Simulation summary

compound	symmetry	system	theory	remark	result	expt.
aluminum hafnium sulfide (Al4HfS8)	P2/m, no. 10	-	G0W0 with spin-orbit coupling	-	computed energy gap 1.86 eV	-
scandium hafnium aluminum carbide (Sc2HfAl2C4)	R-3m, no. 166	-	r2SCAN meta-GGA	-	bulk elastic modulus 180 GPa	-
K2PbSnIBrCl4(100) surface	P-1, no. 2	-	r²SCAN+rVV10	-	surface energy γ 0.22 J m-2	-
orthorhombic perovskite scandium aluminate	-	gap: G0W0, wavelength: 193, thickness: 500	r²SCAN with independent particles and G0W0's gap, where absorption reaches 1 per μm	by direct transitions alone, 0.31 eV above the indirect gap	photon energy at which the absorption coefficient reaches 1 μm⁻¹ 7.97 eV	-
tantala(001) surface	C2/m, no. 12	-	r²SCAN+rVV10	may be polar	surface energy γ 3.25 J m-2	-
ZrPt	P63/mmc	-	r2SCAN meta-GGA	-	formation energy per atom -0.99 eV atom⁻¹	ZrPt (Cmcm): formation enthalpy = -190 kJ/mol
TaMo3Au2	P21/m	-	r2SCAN meta-GGA	-	formation energy per atom -0.02 eV atom⁻¹	-
Hf2N2Te	Immm, no. 71	-	HSE06 hybrid DFT	-	computed energy gap 1.53 eV	-